When TaNb2W3 (P4/mmm, #123) is calculated with r2SCAN meta-GGA, the density of states within about 0.4 eV of the Fermi level is 0.725 states/eV per atom and the highest zone-centre vibration of the computed cell is 249.1 cm⁻¹. We ran GGA-PBEsol on Ni3O4 (Cmmm, #65) (remark: not the ground state; doubtful) and found that its density of states within about 0.4 eV of the Fermi level is 0.788 states/eV per atom. In experiments on unstrained MnPd (CuAuI type, P4/mmm), the ordered moment is 4.4 μB (for Mn, 298 K, neutron diffraction). When L10 MnPd ([110] axis strained uniaxially by -0.75%) is calculated with DFT-LDA, the density of states within about 0.4 eV of the Fermi level is 0.645 states/eV per atom, the largest spin moment on one atom is 3.469 μB, the energy relative to the unstrained cell is 0.529 meV/atom and the uniaxial stress, positive in tension is -1.558 GPa. We ran WC on Ni3Sb (P63/mmc, #194) and found that its density of states within about 0.4 eV of the Fermi level is 0.812 states/eV per atom. When SrCa3Rh6Mg2 (R3m) is calculated with rev-vdW-DF2 (remark: doubtful: the average over energy may be far from the value at the Fermi level itself, and can even change the other way), the density of states within about 0.4 eV of the Fermi level is 0.929 states/eV per atom. We ran r2SCAN+rVV10 on MgIr3 (Imm2, #44) and found that its density of states within about 0.4 eV of the Fermi level is 0.519 states/eV per atom. We ran N12 on rock-salt lutetium monoselenide (Fm-3m, #225) (remark: doubtful: it relaxed to a cell whose proportions differ from the given one's by over 8%) and found that its density of states within about 0.4 eV of the Fermi level is 0.433 states/eV per atom and its highest zone-centre vibration of the computed cell is 190.4 cm⁻¹. We ran r2SCAN meta-GGA on ZrTi4NbN6 (P3m1, #156) and found that its density of states within about 0.4 eV of the Fermi level is 0.414 states/eV per atom. When LaCuAl3 (Fmm2, #42) is calculated with PBEsol+SOC, the density of states within about 0.4 eV of the Fermi level is 0.305 states/eV per atom. When TaTi5C4Si2 (P3m1, #156) is calculated with SCAN, the density of states within about 0.4 eV of the Fermi level is 0.291 states/eV per atom. We ran DFT-LDA on Re7Os (P-6m2, #187) and found that its density of states within about 0.4 eV of the Fermi level is 0.781 states/eV per atom and its energy of mixing from Re and Os in the P63/mmc structure is -31.09 meV/atom. Measurements on Ir (Fm-3m) find a Young's modulus of 527 GPa (dynamic). Measurements on Ir (fcc, Fm-3m) find a shear modulus of 210 GPa (298 K, annealed). When hcp iridium (P63/mmc, #194) is calculated with GGA-PBEsol, the density of states within about 0.4 eV of the Fermi level is 1.190 states/eV per atom, the shear modulus (Hill average) is 160.2 GPa, the Young's modulus (Hill average) is 422.4 GPa, the elastic constant C11 is 662.7 GPa, the elastic constant C12 is 230.6 GPa and the elastic constant C13 is 260.7 GPa. We ran HISS on TiWRhGa (Imm2, #44) and found that its density of states within about 0.4 eV of the Fermi level is 0.952 states/eV per atom. When Hf8TeSeS2 (Imm2, #44) is calculated with AM05, the density of states within about 0.4 eV of the Fermi level is 0.447 states/eV per atom. When cobalt disilicide (I4/mcm, #140) is calculated with MS2, the density of states within about 0.4 eV of the Fermi level is 0.327 states/eV per atom. We ran r2SCAN+SOC on CuSb2 (Pnnm, #58) and found that its density of states within about 0.4 eV of the Fermi level is 0.450 states/eV per atom. When TiMoGeC3 (P3m1, #156) (+1.6% biaxial strain in (0001), no Poisson relaxation) is calculated with OFR2, the density of states within about 0.4 eV of the Fermi level is 0.196 states/eV per atom. We ran GGA-PBEsol on Ti4Ta4SiGe3 (Amm2, #38) (at the lattice parameters of Zr4Ta4SiGe3) and found that its density of states within about 0.4 eV of the Fermi level is 0.675 states/eV per atom. When Fe6BGe2 (P-62m, #189) is calculated with GGA-PBEsol, the density of states within about 0.4 eV of the Fermi level is 0.670 states/eV per atom, the spin polarisation near the Fermi level is -44.38 %, the shear modulus (Hill average) is 88.84 GPa, the Young's modulus (Hill average) is 232.0 GPa, the elastic constant C11 is 318.2 GPa and the elastic constant C12 is 169.2 GPa. We ran GGA-PBEsol on NbAu3 (R-3m, #166) and found that its density of states within about 0.4 eV of the Fermi level is 1.662 states/eV per atom and its highest zone-centre vibration of the computed cell is 145.9 cm⁻¹. We ran GGA-PBEsol on Nb4Rh4BiSb3 (P-43m) and found that its density of states within about 0.4 eV of the Fermi level is 1.034 states/eV per atom, its spin polarisation near the Fermi level is 22.72 %, its shear modulus (Hill average) is 40.44 GPa, its Young's modulus (Hill average) is 112.0 GPa, its highest zone-centre vibration of the computed cell is 222.1 cm⁻¹ and its largest spin moment on one atom is 0.655 μB. We ran GGA-PBEsol on BaNbP2O8 (C2/m, #12) ([100] axis strained uniaxially by +0.75%) (remark: doubtful: a missing or small moment may come from starting with too little spin, or none) and found that its density of states within about 0.4 eV of the Fermi level is 0.518 states/eV per atom. When HfN (P63/mmc) is calculated with rVV10, the density of states within about 0.4 eV of the Fermi level is 0.258 states/eV per atom. When La4Au2Zn3Ag3 (Fmm2, #42) is calculated with vdW-DF-cx, the density of states within about 0.4 eV of the Fermi level is 0.784 states/eV per atom.